DFT results

## SrAlGaSe4 (strontium aluminum gallium selenide) in Ama2
SOGGA11 results
calculated band-gap energy: 2.89 eV

## K5H4Br in Immm
PBEsol results
reciprocal of the direction-averaged inverse hole effective mass: 2.750 m_e
Hill shear modulus: 9.58 GPa
Hill-averaged Young's modulus: 23.51 GPa
ν (Hill average): 0.227
polycrystalline longitudinal sound velocity: 3.861 km s⁻¹